First-principles data

HSE06 run on rhombohedral CuO2Br (space group R-3m, rhombohedral) finished: calculated energy band gap = 0.00 eV
PET-OMAD-S (machine-learned potential) run on tetragonal TiRu5Al4 (110) (space group P4/mmm, tetragonal), d_slab = 6.4 Å finished: specific surface energy = 2.44 J m-2
PBEsol run on tetragonal VRu3Si2 (space group P4/mmm, tetragonal), neutral Ru-on-vanadium antisite defect, simulation box of 24 atoms finished: DOS within ~0.4 eV of EF = 0.418 states/eV per atom, net μ_spin per cell = 0.000 μB, maximum local spin moment = 0.000 μB
r2SCAN+D3(BJ)-ATM run on orthorhombic BaPdCl4 (space group Pbcn, orthorhombic), Sb at the Pd position, 1-in-4 replacement finished: net μ_spin per cell = 1 μB, maximum local spin moment = 0.686 μB
PBEsol+SOC run on HfNb6Mo2, (001) thin film, ~9 Å thick, indexed on the ordered crystal's axes, outermost Nb replaced by V finished: E_vac − EF = 3.81 eV
PET-MAD-S 1.6 (machine-learned potential) run on orthorhombic Au6MgCu7 (space group Amm2, orthorhombic) finished: highest Γ-point phonon frequency of the simulation cell = 294.4 cm⁻¹
SCAN+rVV10 run on filled skutterudite SrRu4Sb12, Bi at the Sb position, 1-in-24 replacement (remark: doubtful: it includes the strain energy of another functional's geometry) finished: substitutional energy = 0.49 eV
optB88-vdW run on monoclinic TaMoReSe6 (space group Cm, monoclinic), two-dimensional crystal, 1 monolayer finished: cleavage energy Ecl = 0.41 J m-2
HSE06 run on orthorhombic ordered GaAs0.375Sb0.625 (space group Amm2, orthorhombic), neutral Ga-on-As antisite defect (site 2 of 2), simulation box of 32 atoms finished: calculated largest gap near EF = 0.499 eV, calculated occupied-unoccupied gap = 0.000 eV
r2SCAN run on Zr2PbC (space group P63/mmc), neutral Pb vacancy, 32-atom cell finished: DOS within ~0.4 eV of EF = 0.445 states/eV per atom
MS-B86bl run on tetragonal TiIrAl2 (100) (space group I-4m2, tetragonal), d_slab = 9.7 Å finished: DOS within ~0.2 eV of EF = 0.608 states/eV per atom
r2SCAN run on cubic Ti3HfCN3 (space group Pm-3m, cubic), neutral missing N atom, simulation box of 32 atoms finished: DOS within ~0.4 eV of EF = 0.366 states/eV per atom